| formula | case | functional | remark | energy referenced to the polar Pca21 film [meV per formula unit] |
|---|---|---|---|---|
| t-phase HfO2 (space group P42/nmc) | polar-phase (001) in-plane lattice, ε∥ = 0%, this phase in its lowest-energy epitaxial orientation | r2SCAN+rVV10 | this method missed its lab check | 85.8 |
| Ti-substituted Pca2₁ HfO2, 6.25% of cation sites | in-plane lattice fixed to the polar phase's (111) plane at -1% biaxial strain, most stable orientation of this phase, one Hf30Ti2O64 special quasirandom structure | r2SCAN+rVV10 | not checked against measurements | 0.0 |
| P42/nmc-phase Hf0.5Zr0.5O2 whose cation sites are 6.25% Gd and whose O sites are 1.56% vacant, the vacancies compensating the dopant | in-plane lattice fixed to the polar phase's (001) plane at -3% biaxial strain, most stable orientation of this phase, one Hf15Zr15Gd2O63 special quasirandom structure | GGA-PBEsol | the same calculation in r2SCAN+rVV10 missed its lab check | -14.4 |
| Ce-substituted Pca2₁ Hf0.5Zr0.5O2, 6.25% of cation sites | in-plane lattice fixed to the polar phase's (111) plane at 0% biaxial strain, most stable orientation of this phase, one Hf15Zr15Ce2O64 special quasirandom structure | r2SCAN+rVV10 | not checked against measurements | 0.0 |
| tetragonal (P42/nmc) Hf0.5Zr0.5O2 with Sc on 6.25% of the cation sites and compensating vacancies on 1.56% of the O sites | clamped to the polar phase's (111) plane at -2% biaxial strain, in its own lowest orientation, one quasi-random Hf15Zr15Sc2O63 cell | GGA-PBEsol | the same calculation in r2SCAN+rVV10 missed its lab check; the tetragonal cell is distorted, and is tetragonal only on average | 11.0 |
| Ca-doped monoclinic ZrO2 (P21/c) with Ca on 3.12% of cation sites and charge-compensating vacancies on 1.56% of O sites | in-plane lattice fixed to the polar phase's (001) plane at -1% biaxial strain, most stable orientation of this phase, one Zr31CaO63 special quasirandom structure | HSE06 on r2SCAN+rVV10 geometries | not checked against measurements | -43.8 |
| Ge-substituted Pca2₁ ZrO2, 6.25% of cation sites | in-plane lattice fixed to the polar phase's (001) plane at +1% biaxial strain, most stable orientation of this phase, one Zr30Ge2O64 special quasirandom structure | HSE06 on r2SCAN+rVV10 geometries | not checked against measurements | -4.7 |
| Ba-substituted Pbca HfO2 (antipolar orthorhombic), Ba/(all cations) = 3.12%, compensating O vacancy site fraction = 1.56% | in-plane lattice fixed to the polar phase's (001) plane at -2% biaxial strain, most stable orientation of this phase, one Hf31BaO63 special quasirandom structure | GGA-PBEsol | not checked against measurements | -45.9 |
| Mg-doped monoclinic Hf0.5Zr0.5O2 (P21/c) with Mg on 3.12% of cation sites and charge-compensating vacancies on 1.56% of O sites | in-plane lattice fixed to the polar phase's (001) plane at -3% biaxial strain, most stable orientation of this phase, one Zr16Hf15MgO63 special quasirandom structure | GGA-PBEsol | not checked against measurements | -41.4 |
| P42/nmc-phase ZrO2 whose cation sites are 6.25% Sc and whose O sites are 1.56% vacant, the vacancies compensating the dopant | in-plane lattice fixed to the polar phase's (111) plane at -1% biaxial strain, most stable orientation of this phase, one Zr30Sc2O63 special quasirandom structure | HSE06 on r2SCAN+rVV10 geometries | the same calculation in r2SCAN+rVV10 missed its lab check | 11.2 |
| monoclinic ZrO2, space group P21/c | polar-phase (111) in-plane lattice, ε∥ = +2%, this phase in its lowest-energy epitaxial orientation | r²SCAN | not checked against measurements | -16.3 |
| Sr-doped Pbcn HfO2 (3.12 cat.% Sr) with compensating O vacancies on 1.56% of O sites | in-plane lattice fixed to the polar phase's (001) plane at -3% biaxial strain, most stable orientation of this phase, one Hf31SrO63 special quasirandom structure | GGA-PBEsol | not checked against measurements | 15.3 |
| polar orthorhombic (Pca21) Hf0.5Zr0.5O2 | clamped to the polar phase's (111) plane at +2% biaxial strain, in its own lowest orientation, one quasi-random Hf16Zr16O64 cell | DFT-LDA | not checked against measurements | 0.0 |
| monoclinic (P21/c) ZrO2 with Sr on 3.12% of the cation sites and compensating vacancies on 1.56% of the O sites | clamped to the polar phase's (001) plane at +3% biaxial strain, in its own lowest orientation, one quasi-random Zr31SrO63 cell | HSE06 on r2SCAN+rVV10 geometries | not checked against measurements | -112.4 |
| Mg-substituted Pbca HfO2 (antipolar orthorhombic), Mg/(all cations) = 3.12%, compensating O vacancy site fraction = 1.56% | in-plane lattice fixed to the polar phase's (111) plane at +1% biaxial strain, most stable orientation of this phase, one Hf31MgO63 special quasirandom structure | HSE06 on r2SCAN+rVV10 geometries | not checked against measurements | -5.6 |
| polar o-Hf0.5Zr0.5O2 with 6.25% of the cations replaced by Ga and 1.56% of the O sites left vacant as compensation | in-plane lattice fixed to the polar phase's (111) plane at +1% biaxial strain, most stable orientation of this phase, one Hf15Zr15Ga2O63 special quasirandom structure | r²SCAN | not checked against measurements | 0.0 |